a-Zr$_{2}$Al$_{2}$O$_{7}$, reaction Al-O + H2 → Al-H + H-O of one molecule with one Al-O bond, attack on Al with 5 O ligands, at one bond of length 1.81 Å selected for a low TS, leaving O attached to 1 Al and 2 Zr at 101° and 125° relative to the bond
functional: transition-state theory on r2SCAN+rVV10
remark: not checked against measurements; a learned potential made the glass; other bonds change too; may be several orders of magnitude too high; the search is unsure in glasses with a metal; the attacked bond doesn't fully break; no tunnelling or back reaction
log₁₀ k (k in s⁻¹, from the reactant complex, 25 °C): 0.6
log10 of the number of reactions per bond per second at 25 °C when equilibrated with the gas at 1 bar: -17.5

outdiffusion of atomic fluorine at the cobalt/silicon-terminated CoSi$_{2}$(110) surface, absorbed F (up to 2.15 Å deep) to adsorbed, each in its lowest-energy site, 1.2 atoms/nm²
functional: BEEF-vdW + harmonic transition-state theory on rescaled rev-vdW-DF2 geometries and vibrations
remark: not checked against measurements
lg(k/s⁻¹) at 200 °C: 10.7
lg(k/s⁻¹) at 300 °C: 11.1
lg(k/s⁻¹) at 400 °C: 11.3

outward diffusion of O at the Sc-terminated ScSi(010) surface, axes c < a < b, 1.7 O atoms/nm², from its most stable site 2.15 to 4.3 Å deep to that up to 2.15 Å deep
functional: RPBE + harmonic transition-state theory on rescaled rev-vdW-DF2 geometries and vibrations
remark: not checked against measurements; run without spin, though it may be magnetic
lg(k/s⁻¹) at 200 °C: 1.8
lg(k/s⁻¹) at 300 °C: 3.7
lg(k/s⁻¹) at 400 °C: 5.1

H out-diffusion at the Mo(111) surface, the weakest-bound atom of a 15.5 H atoms/nm² adlayer (8 per cell), others kept on the surface, from its most stable site 2.15–4.3 Å deep to its most stable site within 2.15 Å below the surface, tunnelling neglected
functional: RPBE + harmonic transition-state theory on rescaled rev-vdW-DF2 geometries and vibrations
remark: not checked against measurements; the saddle leads to a state with another adatom moved
lg(k/s⁻¹) at 200 °C: 10.9
lg(k/s⁻¹) at 300 °C: 11.3
lg(k/s⁻¹) at 400 °C: 11.6